Computed values

Task: estimate the r2SCAN+rVV10 on rev-vdW-DF2 geometries result for an ordered monolayer of the thiol C7H8S (R-SH → RS* + ½ H2, R = benzyl) on bare Cu(111) (3.64 molecules per nm², 1 per cell) (remark: this kind of calculation missed its lab check; without the metal adatoms that real thiolates bind; such changes were mostly too negative).
Answer: work function shift ΔΦ on coating -1.15 eV

Q: What does BEEF-vdW on rev-vdW-DF2 geometries give for an ordered monolayer of the phosphonic acid C2H7O3P (R-PO(OH)2 → RPO3H* + H*, R = ethyl, H* on a surface anion) on clean (0001) facet of α-phase Al₂O₃ (coverage 3.41 molecules nm⁻², 2 per surface cell) (remark: this kind of calculation missed its lab check; such changes were mostly too negative; protons moved, so the layer isn't quite the equation's product; includes a rearrangement of the surface)?
A: The WF shift vs. uncoated substrate (flat-band vacuum-level step) is -0.73 eV.

Q: What does rev-vdW-DF2 give for an ordered monolayer of the thiol C12H23F3S (R-SH → RS* + H*, R = 12,12,12-trifluorododecyl, H* on a surface anion) on clean monoclinic HfO₂(-111) (coverage 2.29 molecules nm⁻², 1 per surface cell) (remark: this kind of calculation missed its lab check; such changes were mostly too negative)?
A: The WF shift vs. uncoated substrate (flat-band vacuum-level step) is -0.44 eV.

Task: estimate the rev-vdW-DF2 result for an ordered monolayer of the phosphonic acid C4H11O3P (R-PO(OH)2 → RPO3H* + ½ H2, R = butyl) on bare (100) surface of TiN (coverage 3.74 molecules nm⁻², 1 per surface cell) (remark: this kind of calculation missed its lab check; such changes were mostly too negative).
Answer: work function shift ΔΦ on coating 0.42 eV

Q: What does optB88-vdW on rev-vdW-DF2 geometries give for an ordered monolayer of the phosphonic acid C12H11O3P (R-PO(OH)2 → RPO3H* + ½ H2, R = biphenyl-4-yl) on bare Mo(110) substrate (coverage 4.09 molecules nm⁻², 2 per surface cell) (remark: this kind of calculation missed its lab check; such changes were mostly too negative; noisy by about 0.05 eV)?
A: The work function shift ΔΦ on coating is -2.40 eV.

Task: estimate the optB88-vdW on rev-vdW-DF2 geometries result for an ordered monolayer of the amine C12H27N (R-NH2 → RNH2*, R = dodecyl) on bare W(110) (3.54 molecules per nm², 1 per cell) (remark: this kind of calculation missed its lab check; such changes were mostly too negative; noisy by about 0.05 eV).
Answer: work function shift ΔΦ on coating -2.60 eV

Q: What does r2SCAN+rVV10 on rev-vdW-DF2 geometries give for an ordered monolayer of the amine C4H11N (R-NH2 → RNH2*, R = butyl) on bare Co(0001) substrate (coverage 3.81 molecules nm⁻², 1 per surface cell) (remark: this kind of calculation missed its lab check; such changes were mostly too negative)?
A: The work function shift ΔΦ on coating is -2.67 eV.

Task: estimate the rev-vdW-DF2 result for an ordered monolayer of the phosphonic acid C10H6F17O3P (R-PO(OH)2 → RPO3* + H2, R = 1H,1H,2H,2H-perfluorodecyl) on bare Ru(0001) substrate (coverage 2.27 molecules nm⁻², 1 per surface cell) (remark: this kind of calculation missed its lab check; such changes were mostly too negative).
Answer: work function shift ΔΦ on coating 0.23 eV

Q: What does BEEF-vdW on rev-vdW-DF2 geometries give for an ordered monolayer of the sulfonic acid C10H5F17O3S (R-SO3H → RSO3* + H*, R = 1H,1H,2H,2H-perfluorodecyl, H* on a surface anion) on bare (111) surface of Cu₂O (coverage 2.15 molecules nm⁻², 2 per surface cell) (remark: this kind of calculation missed its lab check; such changes were mostly too negative; a non-stoichiometric surface may be more stable; includes a rearrangement of the surface)?
A: The WF shift vs. uncoated substrate (flat-band vacuum-level step) is 0.10 eV.

Task: estimate the rev-vdW-DF2 result for an ordered monolayer of the thiol C18H38S (R-SH → RS* + H*, R = octadecyl, H* on a surface anion) on bare anatase TiO2(101) (2.58 molecules per nm², 1 per cell) (remark: this kind of calculation missed its lab check; such changes were mostly too negative; protons moved, so the layer isn't quite the equation's product).
Answer: WF shift vs. uncoated substrate (flat-band vacuum-level step) -1.30 eV